Computed values

Nb3Au [Pm-3n] by vdW-DF2 -> Nb spin magnetic moment ms 0.00 Bohr magnetons
cubic KMnF3 by optB86b-vdW -> calculated band gap Eg 2.50 eV